HSE06 predicts that Mo on Al's site in wurtzite AlN (P63mc) (charge 0, spin 1/2, about Cs symmetry, nucleus: Al with 4 N at 1.87 to 1.91 Å, 2.84 Å from the atom with the most spin, mean of 2 alike) (remark: the ground state is unsure) has a quadrupole coupling eQVzz/h of ²⁷Al of -3.51 MHz, a field-gradient asymmetry η of 0.81, a net spin on the atom (in its Voronoi cell) of 0.009 electrons, a net s spin on the atom (in its PAW sphere) of 0.002 electrons and a net d spin on the atom (in its PAW sphere) of 0.004 electrons.
HSE06 predicts that a Ga–vacancy defect pair (Ga_Al–Vac_O) in α-Al₂O₃ (charge -1, spin 1/2, about C1 symmetry, nucleus: Al with 5 O at 1.79 to 2.09 Å, 2.51 Å from the atom with the most spin) (remark: the sign means little, as η is near 1) has a quadrupole coupling eQVzz/h of ²⁷Al of -5.43 MHz and a field-gradient asymmetry η of 0.93.